Task: estimate the r2SCAN meta-GGA result for Zr2CO (R-3m, no. 166) (pressure: 6 GPa).
Answer: volume change -2.668 %

Q: What does AM05 give for Ti3InN (Pm-3m)?
A: The frequency of the lowest Γ-point optical mode (negative values denote imaginary frequencies) is 171.7 cm-1.

Task: estimate the rSCAN result for Sr2CuGe (Amm2).
Answer: density of states N(E) averaged over approximately EF ± 0.2 eV 0.562 states/eV per atom and Fermi velocity averaged over the Fermi surface 3.581 10⁵ m/s

Q: What does r2SCAN meta-GGA give for greenockite (CdS) (+1% strain applied along the [0001] axis)?
A: The strain averaged over the two transverse directions is -0.328 %.

Task: estimate the PET-OMat-S (machine-learned potential) result for ordered HfGe0.25Sn0.75 (P-43m, no. 215) (remark: without LO-TO splitting).
Answer: highest-frequency Γ mode without LO–TO splitting 197 cm-1

Q: What does SevenNet-0 (machine-learned potential) give for CuHg2InSe4 (I-4, no. 82) (biaxially strained by -0.5% in the (001) plane) (remark: without LO-TO splitting)?
A: The highest-frequency Γ mode without LO–TO splitting is 192 cm-1.

Q: What does BEEF-vdW give for Sn2Sb2Te3Se2 (Cm, no. 8) (remark: doubtful: the cell and its end members may not have kept one structure)?
A: The mixing energy relative to Sn2Sb2Se5 and Sn2Sb2Te5 in the Cm structure is 18.43 meV per atom.

Task: estimate the GFN1-xTB (tight binding) result for GaAl2P3 (P3m1) (-0.8% uniaxial strain along [0001]).
Answer: average volume per atom 21.7 Å^3/atom

Task: estimate the SevenNet-l3i5 (machine-learned potential) result for BeCuP (P6_3mc, no. 186).
Answer: C44 12.08 GPa, polycrystalline Poisson's ratio ν (Hill average) 0.332, longitudinal sound speed in the polycrystalline material 5.566 km/s, speed of sound (shear waves, polycrystal) 2.795 km/s and ΘD (elastic) 389.7 K

Task: estimate the N12 result for Ag2MnSnS4 (I-42m, no. 121).
Answer: net spin moment 0.00 μB per atom

Task: estimate the MACE-MPA-0 (machine-learned potential) result for AgCu5 (Pmmm, no. 47).
Answer: average volume per atom 13.1 Å^3/atom

Q: What does RPA@r2SCAN give for YHf2N3 (I4/mmm, no. 139)?
A: The ΔHf is -1.79 eV/atom.

Q: What does MACE-MPA-0 (machine-learned potential) give for Mg4IrAuIn2 (P-6m2, no. 187)?
A: The ΔHf is -0.32 eV/atom.

Q: What does HISS+SOC give for La4In4SeS (C2/m, no. 12)?
A: The average volume per atom is 28.5 Å^3/atom.

Task: estimate the PET-MAD-S 1.6 (machine-learned potential) result for Ba2CuAgGe6 (Amm2, no. 38).
Answer: ΔHf -0.36 eV/atom

Q: What does MACE-MPA-0 (machine-learned potential) give for ZrPtGe (P-62m, no. 189)?
A: The incompressibility is 158 GPa.

Task: estimate the DFT (PBEsol) result for Ag2HgGeTeS3 (Cm, no. 8).
Answer: ΔHf -0.18 eV/atom

Q: What does vdW-DF2 give for ordered ZnSe0.5Te0.5 (P4/mmm, no. 123)?
A: The average volume per atom is 24.1 Å^3/atom.

Task: estimate the r2SCAN meta-GGA result for TiSn3S5Se3 (R3m, no. 160).
Answer: calculated Eg^dir 0.501 eV

Q: What does HISS give for Ti2Cd (I4/mmm) (remark: without LO-TO splitting)?
A: The highest-frequency Γ mode without LO–TO splitting is 312 cm-1.

Task: estimate the DFT-LDA result for NaLuO2 (I41/amd).
Answer: calculated Eg^dir 3.770 eV

Q: What does r2SCAN meta-GGA give for MoVW2 (F-43m)?
A: The λ is 0.205 and the 300 K electron mean free path is 20.87 nm.

Task: estimate the PET-OMAD-S (machine-learned potential) result for YCuSe2 (P3m1, no. 156) (remark: without LO-TO splitting).
Answer: highest-frequency Γ mode without LO–TO splitting 221 cm-1

Q: What does PET-OMAD-S (machine-learned potential) give for CaSnSSe (Pmm2, no. 25)?
A: The average volume per atom is 24.6 Å^3/atom.